Calculations on In_Sn (site 2 of 2) in trigonal Sn3Ge2Se10 (P-3m1) (1 in 9) with rVV10 yield a density of states N(E) averaged over approximately E_F ± 0.4 eV of 0.414 states/eV per atom.